First-principles data

PET-OMAD-S (machine-learned potential) run on Sr6ZnIn (C2/m), Hf substituting for Sr (12-fold site), 1 in 24 finished: energy of substitution = 2.63 eV
r2SCAN+rVV10 run on Mg2SiO4 (Fd-3m), Be substituting for Si, 1 in 4 finished: energy of substitution = 7.19 eV
WC run on Ti5Si (No. 65), Mn replacing Ti (MnTi) (site 1 of 3), substituted fraction x = 1/30 (remark: doubtful: it includes the strain energy of another functional's geometry) finished: energy of substitution = 0.40 eV
r2SCAN+D3(BJ) run on Ba3Rh4Sn4 (No. 121), Ga replacing Sn (GaSn), substituted fraction x = 1/12 finished: energy of substitution = 0.32 eV
SevenNet-l3i5 (machine-learned potential) run on Cu3Zn (Pm-3m), Li substituting for Cu, 1 in 24 finished: energy of substitution = -0.27 eV
SevenNet-0 (machine-learned potential) run on Nb6PtAg (Pm-3), Ni substituting for Pt, 1 in 4 finished: energy of substitution = 1.57 eV
r2SCAN+SOC run on Mg2Sc3Cu (P4/mmm), Ag substituting for Mg, 1 in 8 (remark: doubtful: it includes the strain energy of another functional's geometry) finished: energy of substitution = -0.29 eV
r2SCAN+rVV10 run on Mg2CdZn3Te6 (P1), Au substituting for Mg (site 2 of 2), 1 in 4 (remark: doubtful: it includes the strain energy of another functional's geometry) finished: energy of substitution = 2.71 eV
PET-MAD-S 1.6 (machine-learned potential) run on Mg2InBi (No. 59), Cd replacing In (CdIn), substituted fraction x = 1/8 finished: energy of substitution = 0.08 eV
LDA run on W2Si (Fddd), Ga substituting for Si, 1 in 12 (remark: doubtful: it includes the strain energy of another functional's geometry) finished: energy of substitution = 1.35 eV
PBEsol run on TiAu8 (No. 139), Pt replacing Au (PtAu) (next to 11 Au and 1 Ti), substituted fraction x = 1/24 finished: energy of substitution = -0.19 eV
SevenNet-l3i5 (machine-learned potential) run on Ca5Cu2Cd (No. 69), La replacing Ca (LaCa) (9-fold site), substituted fraction x = 1/20 finished: energy of substitution = -0.03 eV
HSE06 run on TiRuGe (Pnma), Si substituting for Ge, 1 in 8 (remark: doubtful: the cell isn't fully relaxed) finished: energy of substitution = -0.74 eV
HSE06 run on In3NP2 (No. 119), O replacing P (OP), substituted fraction x = 1/10 finished: energy of substitution = -1.25 eV
MACE-MPA-0 (machine-learned potential) run on SrCuNiP2 (I-4m2), Co substituting for Ni, 1 in 5 (remark: doubtful: it relaxed to a cell whose proportions differ from the given one's by over 8%) finished: energy of substitution = 0.31 eV
MACE-MPA-0 (machine-learned potential) run on TiSn3S4Te4 (C2), Nb substituting for Sn (next to 2 S and 4 Te), 1 in 6 finished: energy of substitution = -1.33 eV
PBEsol+D3(BJ) run on KCNSe (No. 14), Cs replacing K (CsK), substituted fraction x = 1/8 (remark: doubtful: it includes the strain energy of another functional's geometry) finished: energy of substitution = -0.13 eV
PET-OMat-S (machine-learned potential) run on Pt3Ag5 (No. 166), Cu replacing Ag (CuAg) (site 1 of 3), substituted fraction x = 1/20 finished: energy of substitution = -0.02 eV
PBEsol run on LiCd2InTe4 (I-42m), Mg substituting for In, 1 in 4 finished: energy of substitution = -0.07 eV
r2SCAN+rVV10 run on fergusonite YNbO4 (No. 15), Sr replacing Nb (SrNb), substituted fraction x = 1/4 finished: energy of substitution = 8.15 eV
SevenNet-l3i5 (machine-learned potential) run on WTiMo2S8 (No. 156), Cr replacing Mo (CrMo) (site 1 of 2), substituted fraction x = 1/6 (remark: doubtful: it includes the strain energy of another functional's geometry) finished: energy of substitution = 1.19 eV
HSE06 run on 4H-SiC (No. 186), Be replacing Si (BeSi) (site 1 of 2), substituted fraction x = 1/36 (remark: doubtful: it includes the strain energy of another functional's geometry) finished: energy of substitution = 4.69 eV
PET-MAD-S 1.6 (machine-learned potential) run on Sc5SeS4 (No. 166), Te replacing Se (TeSe), substituted fraction x = 1/4 finished: energy of substitution = 1.31 eV
SevenNet-l3i5 (machine-learned potential) run on MnNi6Zn (P4/mmm), Al substituting for Zn, 1 in 4 finished: energy of substitution = -1.19 eV